bare amorphous HfO2, etch step *HfF + HF(g) → *HfF-F + H (on 1 O) (HF splitting its H-F bond; once the site has reacted with 1 HF), 1.19 nm² cell
functional: r²SCAN+rVV10
remark: one patch of a glass that a learned potential made
length of the Hf–F bond formed in the reaction, in the product geometry: 2.12 Å